Calculated properties

- ZnIr₂S₄ (Fd3̄m, #227), in the ZnIr₂Se₄ lattice: SCAN0 calculated smallest direct gap 2.977 eV
- InAl7As5Sb3 (R3m): HSE calculated smallest direct gap 1.232 eV